Computed values

Q: What does r²SCAN give for Co$_{3}$Pd$_{5}$ in P4/mmm?
A: The volume-specific absorption cross-section σ$_{abs}$/V of a small sphere in H₂O (400–700 nm) is 15 μm²/μm³ and the volume-specific absorption cross-section σ$_{abs}$/V of a small sphere in H₂O (700–1350 nm) is 3.6 μm²/μm³.

Task: estimate the r²SCAN result for Ca$_{2}$AgAu$_{3}$ in Cm.
Answer: volume-specific absorption cross-section σ$_{abs}$/V of a small sphere in H₂O (400–700 nm) 27 μm²/μm³ and volume-specific absorption cross-section σ$_{abs}$/V of a small sphere in H₂O (700–1350 nm) 9.6 μm²/μm³

Task: estimate the r²SCAN+rVV10 result for Hg3NbF6 in P-31m.
Answer: volume-specific absorption cross-section σ$_{abs}$/V of a small sphere in H₂O (400–700 nm) 79 μm²/μm³ and volume-specific absorption cross-section σ$_{abs}$/V of a small sphere in H₂O (700–1350 nm) 0.95 μm²/μm³

Q: What does r²SCAN give for Sc$_{6}$PdPt$_{5}$ in Cmmm?
A: The volume-specific absorption cross-section σ$_{abs}$/V of a small sphere in H₂O (400–700 nm) is 33 μm²/μm³ and the volume-specific absorption cross-section σ$_{abs}$/V of a small sphere in H₂O (700–1350 nm) is 5.3 μm²/μm³.

Q: What does r²SCAN give for LaRuRhAs$_{2}$ in I$\bar{4}$m2?
A: The volume-specific absorption cross-section σ$_{abs}$/V of a small sphere in H₂O (400–700 nm) is 17 μm²/μm³ and the volume-specific absorption cross-section σ$_{abs}$/V of a small sphere in H₂O (700–1350 nm) is 6.4 μm²/μm³.

Q: What does r²SCAN give for LaY$_{6}$In in P4/mmm?
A: The volume-specific absorption cross-section σ$_{abs}$/V of a small sphere in H₂O (400–700 nm) is 20 μm²/μm³ and the volume-specific absorption cross-section σ$_{abs}$/V of a small sphere in H₂O (700–1350 nm) is 5.1 μm²/μm³.

Task: estimate the r²SCAN result for Y$_{2}$RhAl$_{4}$Ge$_{2}$ in I4/mmm.
Answer: volume-specific absorption cross-section σ$_{abs}$/V of a small sphere in H₂O (400–700 nm) 12 μm²/μm³ and volume-specific absorption cross-section σ$_{abs}$/V of a small sphere in H₂O (700–1350 nm) 6.0 μm²/μm³

Task: estimate the r²SCAN result for Sc5Ir4Au in P4/mmm.
Answer: volume-specific absorption cross-section σ$_{abs}$/V of a small sphere in H₂O (400–700 nm) 23 μm²/μm³ and volume-specific absorption cross-section σ$_{abs}$/V of a small sphere in H₂O (700–1350 nm) 3.9 μm²/μm³

Q: What does r²SCAN give for La$_{2}$Mg$_{4}$RuAg in Amm2?
A: The volume-specific absorption cross-section σ$_{abs}$/V of a small sphere in H₂O (400–700 nm) is 22 μm²/μm³ and the volume-specific absorption cross-section σ$_{abs}$/V of a small sphere in H₂O (700–1350 nm) is 5.8 μm²/μm³.

Q: What does r²SCAN+rVV10 give for Y$_{6}$Sn$_{2}$BiTe$_{3}$ in C2/m?
A: The volume-specific absorption cross-section σ$_{abs}$/V of a small sphere in H₂O (400–700 nm) is 14 μm²/μm³ and the volume-specific absorption cross-section σ$_{abs}$/V of a small sphere in H₂O (700–1350 nm) is 5.3 μm²/μm³.

Task: estimate the r²SCAN result for Th$_{2}$RuIr$_{3}$Si$_{4}$ in P$\bar{4}$m2.
Answer: volume-specific absorption cross-section σ$_{abs}$/V of a small sphere in H₂O (400–700 nm) 12 μm²/μm³ and volume-specific absorption cross-section σ$_{abs}$/V of a small sphere in H₂O (700–1350 nm) 6.4 μm²/μm³

Q: What does r²SCAN give for La$_{2}$MgGa$_{7}$ in P$\bar{4}$m2?
A: The volume-specific absorption cross-section σ$_{abs}$/V of a small sphere in H₂O (400–700 nm) is 11 μm²/μm³ and the volume-specific absorption cross-section σ$_{abs}$/V of a small sphere in H₂O (700–1350 nm) is 4.5 μm²/μm³.

Task: estimate the r²SCAN result for D019 MoCo$_{3}$.
Answer: volume-specific absorption cross-section σ$_{abs}$/V of a small sphere in H₂O (400–700 nm) 6.3 μm²/μm³ and volume-specific absorption cross-section σ$_{abs}$/V of a small sphere in H₂O (700–1350 nm) 2.1 μm²/μm³

Q: What does r²SCAN give for Zr$_{2}$TiPd in P4/mmm?
A: The volume-specific absorption cross-section σ$_{abs}$/V of a small sphere in H₂O (400–700 nm) is 17 μm²/μm³ and the volume-specific absorption cross-section σ$_{abs}$/V of a small sphere in H₂O (700–1350 nm) is 4.1 μm²/μm³.

Task: estimate the r²SCAN result for K$_{2}$Ag in P6/mmm.
Answer: volume-specific absorption cross-section σ$_{abs}$/V of a small sphere in H₂O (400–700 nm) 62 μm²/μm³ and volume-specific absorption cross-section σ$_{abs}$/V of a small sphere in H₂O (700–1350 nm) 15 μm²/μm³

Task: estimate the r²SCAN result for Pd$_{4}$Si in Fdd2.
Answer: volume-specific absorption cross-section σ$_{abs}$/V of a small sphere in H₂O (400–700 nm) 19 μm²/μm³ and volume-specific absorption cross-section σ$_{abs}$/V of a small sphere in H₂O (700–1350 nm) 5.7 μm²/μm³

Task: estimate the r²SCAN result for Ti$_{2}$RhIr in Fm$\bar{3}$m.
Answer: volume-specific absorption cross-section σ$_{abs}$/V of a small sphere in H₂O (400–700 nm) 9.2 μm²/μm³ and volume-specific absorption cross-section σ$_{abs}$/V of a small sphere in H₂O (700–1350 nm) 8.3 μm²/μm³

Q: What does r²SCAN give for Rh$_{7}$In$_{3}$ in C2/m?
A: The volume-specific absorption cross-section σ$_{abs}$/V of a small sphere in H₂O (400–700 nm) is 13 μm²/μm³ and the volume-specific absorption cross-section σ$_{abs}$/V of a small sphere in H₂O (700–1350 nm) is 3.0 μm²/μm³.

Task: estimate the r²SCAN result for Am$_{2}$Pd$_{2}$Zn in Immm.
Answer: volume-specific absorption cross-section σ$_{abs}$/V of a small sphere in H₂O (400–700 nm) 22 μm²/μm³ and volume-specific absorption cross-section σ$_{abs}$/V of a small sphere in H₂O (700–1350 nm) 6.1 μm²/μm³

Task: estimate the r²SCAN+rVV10 result for Ba$_{2}$GeSe in Cmcm.
Answer: volume-specific absorption cross-section σ$_{abs}$/V of a small sphere in H₂O (400–700 nm) 11 μm²/μm³ and volume-specific absorption cross-section σ$_{abs}$/V of a small sphere in H₂O (700–1350 nm) 4.6 μm²/μm³

Q: What does r²SCAN give for LaCuSi in Immm?
A: The volume-specific absorption cross-section σ$_{abs}$/V of a small sphere in H₂O (400–700 nm) is 16 μm²/μm³ and the volume-specific absorption cross-section σ$_{abs}$/V of a small sphere in H₂O (700–1350 nm) is 6.9 μm²/μm³.

Q: What does r²SCAN+rVV10 give for La$_{6}$RhP$_{2}$S$_{3}$ in C2/m?
A: The volume-specific absorption cross-section σ$_{abs}$/V of a small sphere in H₂O (400–700 nm) is 12 μm²/μm³ and the volume-specific absorption cross-section σ$_{abs}$/V of a small sphere in H₂O (700–1350 nm) is 15 μm²/μm³.

Task: estimate the r²SCAN result for Ca$_{4}$PdAg$_{2}$ in R$\bar{3}$m.
Answer: volume-specific absorption cross-section σ$_{abs}$/V of a small sphere in H₂O (400–700 nm) 48 μm²/μm³ and volume-specific absorption cross-section σ$_{abs}$/V of a small sphere in H₂O (700–1350 nm) 5.1 μm²/μm³

Q: What does r²SCAN give for Ba4PdAu3 in Pmm2?
A: The volume-specific absorption cross-section σ$_{abs}$/V of a small sphere in H₂O (400–700 nm) is 27 μm²/μm³ and the volume-specific absorption cross-section σ$_{abs}$/V of a small sphere in H₂O (700–1350 nm) is 11 μm²/μm³.